{"formula": "GaAs", "sg": "F-43m", "case": "interstitial H at the As core of the 30° Shockley partial, Burgers vector 1/6⟨112⟩, line along ⟨110⟩, glide plane (111), core structure: glide set, with its core atoms paired along the line, one defect per 16.0 Å of line", "xc": "HSE06 on r2SCAN geometries", "remark": "the same calculation in r2SCAN missed its lab check in Si; includes the potential of a charged line, which depends on the cell", "defect–dislocation interaction energy, attraction counted as positive, Fermi energy 0.12 eV above the valence band edge [eV]": 0.24, "defect–dislocation interaction energy, attraction counted as positive, Fermi energy 0.93 eV above the valence band edge [eV]": 1.81}
{"formula": "Si", "sg": "Fd-3m", "case": "Au on Si's site at the 30° Shockley partial, Burgers vector 1/6⟨112⟩, line along ⟨110⟩, glide plane (111), core structure: glide set, with its core atoms paired along the line, one defect per 15.4 Å of line", "xc": "DFT (r2SCAN)", "remark": "this method missed its lab check", "Eb to the dislocation (q = 0, Eb > 0 attractive) [eV]": 1.28, "Eb to the dislocation (q = -1, Eb > 0 attractive) [eV]": 1.51}